First-principles data

RPBE ΔSCF on r²SCAN+rVV10 geometries gives a C atom (in C2H6N; bonded to 3 H and N; C-N 1.47 Å) of the adsorbed product of the step Hf(NMe2)4 → Hf(NMe2)3* + NMe2* on O(2×2)/Ru(0001) surface with hcp-site O at 1/4 ML coverage (surface concentration Γ = 0.99 nm⁻²) (remark: not checked against measurements; the product may have lower forms) a C 1s core-level shift relative to C bonded to 3 H and N in gas-phase Hf(NMe2)4 (adsorbate-free surface's work function added) of -0.65 eV. r²SCAN+rVV10//rev-vdW-DF2 predicts that the AlH₂Cl adsorbate on the Al/Co-terminated CoAl(110) facet (remark: the same calculation in rev-vdW-DF2 missed its lab check on binding energies; the slab's lower magnetic state isn't used) has a ΔG of adsorption at 200 °C and a pressure of 10 Pa, harmonic adsorbate model of -2.88 eV, a ΔG of adsorption at 300 °C and a pressure of 10 Pa, harmonic adsorbate model of -2.64 eV and a ΔG of adsorption at 400 °C and a pressure of 10 Pa, harmonic adsorbate model of -2.41 eV. LAK ΔSCF on r²SCAN geometries predicts that an O atom (of a hydroxyl; neighbours Ga at 1.97 Å (which has 4 O), Zn at 1.97 Å (4 O), In at 2.33 Å (6 O); H at 0.977 Å; 0.98 Å from the defect) at interstitial H (charge -1; as a hydroxyl; nearest metals Ga at 2.4 Å, Zn at 2.5 Å, Ga at 2.8 Å, Ga at 2.9 Å and In at 3.0 Å) in In-Ga-Zn oxide (amorphous, 4:2:3 metal atomic ratio) (remark: a learned potential made the glass; it may ionize in a larger cell; metals trap two of the electrons, and in HSE06 such forms are almost never as stable as charge +1; includes a lasting rearrangement of the glass; without the cell's charged background, about 0.2 eV higher per unit of positive charge) has an O 1s chemical shift in binding energy, referenced to the average of all O sites in the defect-free film of 1.21 eV. ωB97X-D3(BJ) predicts that gaseous LaCl3(OMe2) (name: trichloro(dimethyl ether)lanthanum) has a r(La-Cl) (center to ligand) of 2.623 angstrom, an interatomic distance d(La-O) of 2.472 angstrom, a smallest ∠(Cl–La–Cl) of 118 deg, a widest Cl–La–Cl angle of 123 deg, a smallest ∠(Cl–La–O) of 87 deg and a θ_max(Cl–La–O) of 98 deg. GGA-PBEsol predicts that the band of the Si-Se stretch of SeH bonded to Si (mixed with the motion of the slab's own bonds; one mode per cell) at the reacting site after the step H2Se(g) → SeH* + H* (at the two atoms of one dimer (bare Si and bare Si)) on otherwise Cl-covered Si(001)-2×1 (2.4 nm² cell) (remark: the product may have lower forms) has a harmonic frequency ω of 431 1/cm. r²SCAN+rVV10 gives one NO molecule in borophosphosilicate glass with three B and two P to 14 Si (modelled as Si28B6P4O75) (at one cell's lowest site, centred 3.02 Å from the nearest atom of the undisturbed glass, closest contact N to O 2.90 Å) (remark: not checked against measurements; the glass is a bond-switching model; the search can miss sites where the gas takes an electron or reacts) an E(host + dissolved gas) − E(host) − E(free gas) of -0.37 eV and a zero-point energy (ZPE) contribution to the energy of solution of 0.03 eV. ωB97M-V//r²SCAN+rVV10 gives the reaction ZrCl2* + F* + HCl(g) → ZrCl3* + HF(g) at the added Zr atom (originally bonded to 6 F) on β-ZrF4(100) with one added ZrF4 unit (1.54 nm² cell) (remark: not checked against measurements) a reaction energy for uptake of the ligand of 0.29 eV. ωB97M-V//ωB97X-D3(BJ) gives gaseous VOCl2 (name: dichlorooxovanadium) a cation relaxation energy (E_relaxed − E_neutral geometry) of -0.40 eV and an energy change on structural relaxation of the anion after vertical electron attachment of -0.36 eV. harmonic transition-state theory on rev-vdW-DF2 gives the reaction TiF4* + SiCl3* → TiF3* + SiCl3F* on Si-terminated C49-TiSi2(021) (axes a < c < b) (remark: this method missed its lab check on barriers; the surface itself rearranges; the saddle is only one stage's, and another may be higher; DFT didn't follow the whole path) a log₁₀(k_−1/s⁻¹), reverse step, per site with θ = 1 for each reacting adsorbate, T = 300 °C of 4.4. rev-vdW-DF2//r²SCAN+rVV10 predicts that the reaction MoOCl4 → MoOCl3* + Cl* at a full inhibitor layer of trimethoxy(propyl)silane (bound by Si(nPr)(OMe)3 → SiC5H13O2* + CH2O* + ½ H2; 2.0 per nm²) on pristine W(110) (cell footprint 1.48 nm²) (remark: not checked against measurements; a product has no bond to the surface, and might desorb; the inhibitors move aside, over an unknown barrier) has a reaction energy with the products still adsorbed, referenced to the separated reactants of -2.44 eV. r²SCAN predicts that a Ga atom (bonded to 4 O; 2.60 Å from the defect) at an O vacancy (charge 0; the missing O was bonded to 1 In, 1 Ga and 1 Zn; nearest metals Zn at 2.2 Å, In at 2.2 Å, Ga at 2.6 Å, Zn at 3.2 Å and Zn at 3.3 Å) in InGaZnO₄ (amorphous, low density, 5.53 g/cm³) (remark: such values missed their lab check; a learned potential made the glass; it may ionize in a larger cell) has a ⁷¹Ga NMR quadrupolar coupling parameter C_Q of 19.7 MHz and an EFG asymmetry parameter η of 0.86. HSE gives extra O atom at an interstitial site near the amorphous Al₂O₃/amorphous InGaZnO₄ interface (z = 0.5 Å into a-InGaZnO₄ (z = 0 at interface 1), nearest bonded atoms 1 O at q = +2, 2 Ga and 1 Zn at q = -2) (remark: one site in one model; this method missed its lab check; includes rebonding) a vertical transition level relative to the a-InGaZnO₄ valence band maximum, q = +2 → +1 of 2.80 eV, an ionic relaxation energy in charge state +1 after a vertical transition from charge state +2 of 1.70 eV and a mass-weighted atomic displacement on charge capture or emission, ΔQ (+2/+1) of 5.8 amu^½ Å. r²SCAN-D4//ωB97X-D3(BJ) predicts that the gas-phase electron-impact dissociative ionization e + BF₂(OH) → BF(OH)⁺ + F + 2e (remark: not checked against measurements) has a 0 K thermochemical threshold energy of 14.85 eV. r²SCAN+rVV10 predicts that rutile-type TiO₂ with 1 substitutional Al on the Ti sublattice and 1 interstitial H per 8-formula-unit cell (lowest-energy arrangement considered, +2% biaxial epitaxial strain, (110) film, SG P1) (remark: not checked against measurements) has a total-energy difference (strained minus stress-free cell) of 34.8 meV per formula unit and a mean in-plane stress (positive for tension) of 8.2 GPa. r²SCAN+rVV10 predicts that a freestanding (111)-oriented nonpolar Pbcn Hf₀.₅Zr₀.₅O₂ thin film with a thickness of 5 cation layers (indices defined for lattice constants 4.9, 5.7, 5.2 Å, hafnium and zirconium occupying alternate planes, double-sided adsorption with 4 H₂O per side in a 48 Å² cell) (remark: not checked against measurements; some molecules are loosely bound and turn easily; sensitive to the arrangement of H) has an average M–O_2c bond length at the lower-vacuum-level surface of 1.99 angstrom, an avg. O Bader charge (bound to 2 cations, lower-E_vac face) of -1.28 e, an average M–O_3c bond length at the lower-vacuum-level surface of 2.10 angstrom, an avg. O Bader charge (bound to 3 cations, lower-E_vac face) of -1.34 e, an average bond length of OH bonded to 1 cation on the surface with the lower vacuum level of 2.07 angstrom and an average Bader charge of OH bonded to 1 cation on the surface with the lower vacuum level of -0.69 e. ωB97M-V/SMD//B3LYP-D4 with 12 explicit outer waters plus a DLPNO-CCSD(T) correction found without them predicts that the aqueous equilibrium [Zr(OH)4(H2O)2] + HSO3⁻ + H⁺ ⇌ [Zr(SO3)(OH)2(H2O)4] (ligand, in any protonation state: sulfite) (remark: not checked against measurements, and ωB97M-V/SMD's mean absolute error on binding constants is 1.8 log units) has a log K value for the reaction at 25 °C of 12.7. transition-state theory on HSE06-D3(BJ)//r²SCAN+rVV10 predicts that the reaction OH* + aniline → NHPh* + H2O on OH-passivated 4H-SiC(0001) (one Si–OH bond per topmost Si) (0.98 nm² slab cell, gas phase at 10 Pa) (remark: r2SCAN+rVV10 missed its lab check on sticking probabilities; a higher saddle may lie on the way; an unconfirmed saddle; on the hexagonally stacked one of this polytype's two terraces; with estimated vibrations) has an activation energy for reaction out of the adsorbed state from the Arrhenius equation at 250 °C of 3.26 eV, a log10(k/s⁻¹) from the adsorbed state at 250 °C of -18.7, a decadic logarithm of the reverse reaction rate constant, k in s⁻¹, at 250 °C of -6.1 and a log10 of the reaction probability per surface collision at 250 °C of -30.6. PBE0-D3(BJ)/SMD//B3LYP-D4 with 12 explicit outer waters predicts that the half-reaction [Fe(C₂O₄)(H₂O)₄]⁺(aq) + e⁻ → [Fe(C₂O₄)(H₂O)₄](aq) (ligand, in any protonation state: oxalate) (remark: the method's mean absolute error on like measurements is 0.19 V) has a standard electrode potential relative to the standard hydrogen electrode (SHE) of 0.66 V. r²SCAN-D4//ωB97X-D3(BJ) predicts that the gas-phase dissociative electron attachment e⁻ + AlH2(nBu) → AlH(nBu) + H⁻ (remark: not checked against measurements) has a 0 K thermochemical threshold energy of 2.76 eV. HSE06-D3(BJ)//r²SCAN+rVV10 gives the reaction RuO3(OH)* + H2 → RuHO3* + H2O on Cu2O(100) with 5.6 bridging OH per nm² (a model of copper's native oxide), carrying the product of O-H* + RuO4 → O-RuO3(OH)* (cell footprint 1.43 nm²) (remark: not checked against measurements; its electronic state is in doubt; the precursor's own reaction is doubtful) a reaction energy with the products still adsorbed, referenced to the separated reactants of -0.59 eV and a desorption energy of the gaseous by-product of 0.59 eV. B3LYP-D4/C-PCM predicts that the first transition state in the aqueous oxidation of the Si-Si bond of Si(SiH3)2(OH)-SiH3 (a cluster model of silicon) by HO2⁻ (1 further explicit water, etchant at 1 mol/L, multistep oxidation; at this point: Si-O forms) has a length of the Si–Si bond to the leaving group of 2.346 angstrom, an unsigned wavenumber of the imaginary mode of 47 1/cm, a forming Si–O bond distance of 2.490 angstrom and an angle between the incoming and leaving groups at the reaction center of 75 deg. GGA-PBEsol gives polar orthorhombic HfO₂ (space group Pca2_1) with 12.5% of the cations replaced by La and 12.5% by Ta (zero external stress, one Hf₂₄La₄Ta₄O₆₄ SQS supercell, one domain, index 1 for the long axis and 3 for the polar axis, pointing along P relative to fluorite) (remark: not checked against measurements; the polar phase is strongly distorted; uncertain, as one strain is very soft) a piezoelectric coefficient d33 of -7.8 pm/V, a piezoelectric coefficient d31 of -11.8 pm/V, a piezoelectric coefficient d32 of -0.3 pm/V, a piezoelectric coefficient d15 of -15.3 pm/V and a piezoelectric coefficient d24 of 9.5 pm/V. r²SCAN+rVV10 gives the reaction Cl(g) → Cl(surface) on clean Cu(110) surface after uptake of 5.6 Cl atoms/nm² (simulation cell with a 0.72 nm² cross-section parallel to the surface) (remark: this method missed its lab check) a coverage-averaged reaction energy, 0 → this coverage of -3.88 eV. r²SCAN ΔSCF on r²SCAN+rVV10 geometries predicts that a surface Ni atom (bonded to 4 Si, and to Cl of the adsorbate; 0.2 Å above the adsorbate-free surface's top heavy atom; one of 2 alike) beside reacted WOCl4 (split into Cl3OW (on Ni and Si) and Cl (on Si)) on bare NiSi(010), in the setting Pnma, whose b is the shortest axis (coverage 0.89 per nm²) (remark: its lab check passed, but had no case like this; the thin slab distorts; the surface is metastable, as it has a lower form; other products may be lower) has a ΔBE(Ni 2p3/2) vs. the substrate peak of -0.93 eV, a Ni 2p3/2 initial-state shift vs. the substrate line of -0.84 eV and a final-state (screening) contribution to the Ni 2p3/2 binding energy shift from the substrate line of -0.09 eV. r²SCAN ΔSCF predicts that a complex of F incorporated on the O sublattice and Ga incorporated on the Al sublattice in α-aluminium oxide (charge -1, atom: F with 3 Al at 1.77 to 2.05 Å, 1 O at 2.21 Å and 1 Ga at 2.31 Å, part of the defect) (remark: such values missed their lab check, which had only other elements) has a ΔEB(F 1s) relative to F_O (q = +1) of -1.99 eV, an initial-state contribution to the F 1s core-level shift relative to substitutional F on the O site in charge state +1 of -1.92 eV and a core-hole screening contribution to the F 1s binding-energy shift with respect to substitutional F_O with charge +1 of -0.07 eV. scalar-relativistic ωB97M-V predicts that an isolated neutral Cu–Bi atom pair (lowest state found, impact parameter b = 0, vs. Ecm) (remark: not checked against measurements) has a minimum internuclear distance at a collision energy of 300 eV of 0.915 angstrom, a minimum internuclear distance at a collision energy of 1000 eV of 0.676 angstrom and a minimum internuclear distance at a collision energy of 3000 eV of 0.4973 angstrom. r²SCAN ΔSCF predicts that a complex of P incorporated on the N sublattice and interstitial Ga in α-gallium(III) nitride (charge +3, atom: N with 5 Ga at 1.98 to 2.11 Å, 2.0 Å from the defect) (remark: such values missed their lab check) has a N 1s core-level shift (CLS) referenced to the ideal bulk crystal of 1.74 eV, an initial-state contribution to the N 1s core-level shift relative to the perfect crystal of 1.98 eV and a final-state contribution to the N 1s core-level shift relative to the perfect crystal of -0.24 eV. PBE0-D3(BJ) gives gaseous [V(NH2)4]2 (remark: a ground state's spin is unsure) a minimum V-N distance from the central atom to a ligand of 1.856 angstrom, a longest center-to-ligand V-N distance of 2.174 angstrom, a q_IAO of the central V of 1.39 e, a net Bader charge on the V center of 2.05 e and a M–M distance, where M is the central atom of 3.172 angstrom. RPBE//rev-vdW-DF2 gives cyclo[CH₂CH₂CH₂CHCH](ads) → cyclo[CH₂CH₂CHCHCH](ads) + H(ads) over Si-terminated TaSi₂ (101̄2) (remark: not checked against measurements) a surface reaction energy ΔE, each adsorbate in its own cell of 0.18 eV. RPBE//r²SCAN+rVV10 predicts that the etch step *PtF4 + *F → PtF5(g) (the Pt is an adatom, and takes F from the terrace) on Pt(111) with 0.9 F per nm² on its terrace (1.07 nm² cell) (remark: not checked against measurements; its electronic state is in doubt; the open-shell product is less sure) has a product desorption energy of 2.06 eV. ωB97M-V//ωB97X-D3(BJ) predicts that the gas-phase dissociation GaCl2(dmp)⁺ → GaCl(dmp)⁺ + Cl (dmp: 3-dimethylaminopropyl) (remark: not checked against measurements) has a dissociation energy at 0 K of 1.68 eV. TASK on r²SCAN geometries gives 3C-SiC (F-43m) with As on 3.7% of the C sites (1.8×10²¹ cm⁻³) (periodic array of neutral dopants, at the undoped r2SCAN lattice, no spin-orbit coupling) (remark: not checked against measurements) a doping-induced valence band edge shift (aligned at the host cores) of 0.128 eV, a band-unfolding weight of the VBM state of 82 %, an arsenic character of the valence band edge of 13 %, an EC(doped) − EC(undoped) with the host cores aligned of -0.186 eV, a spectral weight retained by the conduction band edge of 97 % and a percentage contribution of arsenic to the conduction band minimum (CBM) of 3.0 %.